Calculated properties

According to MACE-MPA-0 (machine-learned potential), Zr5C2N3 [I4/mmm, #139] has a lowest zone-centre optic mode frequency (negative when imaginary) of 111.0 cm⁻¹.
At the r2SCAN level, Al2NP [R3m, #160] (ε_[1-100] = +0.8%, uniaxial) shows a lowest zone-centre optic mode frequency (negative when imaginary) of 162.6 cm⁻¹.
According to r2SCAN, InGaP2 [Pmn2_1, #31] (-1.5% biaxial strain parallel to (001)) has a lowest zone-centre optic mode frequency (negative when imaginary) of 63.59 cm⁻¹, a ⟨ε∞⟩ of 9.535 and a static refractive index n(0) averaged over directions of 3.088.
According to vdW-DF-cx, InN has a lowest zone-centre optic mode frequency (negative when imaginary) of 78.15 cm⁻¹.
At the PBEsol level, TiTe2 [Fd-3m, #227] shows a lowest zone-centre optic mode frequency (negative when imaginary) of 74.61 cm⁻¹.
At the MACE-MPA-0 (machine-learned potential) level, WC-type TaC shows a lowest zone-centre optic mode frequency (negative when imaginary) of 354.1 cm⁻¹.
According to SevenNet-l3i5 (machine-learned potential), Ir3Si [Pm-3m, #221] has a lowest zone-centre optic mode frequency (negative when imaginary) of -109.3 cm⁻¹.
At the PBE level, a free-standing 2D crystal of AlCl3 (+2% equibiaxial in-plane strain) shows a lowest zone-centre optic mode frequency (negative when imaginary) of 100.2 cm⁻¹.
According to PW91, ZnCdAsCl [P-6m2, #187] has a lowest zone-centre optic mode frequency (negative when imaginary) of -62.46 cm⁻¹.
At the PBE level, In3As2Sb [I-4m2, #119] shows a lowest zone-centre optic mode frequency (negative when imaginary) of 41.28 cm⁻¹.
At the PBEsol level, defect chalcopyrite HgAl2Se4 (-3% biaxial strain parallel to (110)) shows a lowest zone-centre optic mode frequency (negative when imaginary) of 47.48 cm⁻¹.
At the PBE level, HfTa [P4/mmm, #123] shows a lowest zone-centre optic mode frequency (negative when imaginary) of 73.77 cm⁻¹.